First-principles data

F-Si(100) surface (2×1, 1 F on each dimer atom), etch step (*Si)2(*SiF)Si• + CH2F2(g) → (*Si)2(*SiF)SiF + CH2F(g) (the dangling bond taking F from CH2F2), simulation cell of 1.18 nm² by RPBE//r²SCAN+rVV10 (remark: not checked against measurements) => E_ads of the reactant (negative if bound) 0.09 eV, energy of reaction for infinitely separated reactants and products -0.39 eV, energy of reaction from infinitely separated reactants to surface-bound products prior to desorption -0.27 eV, desorption energy of the gas-phase product -0.12 eV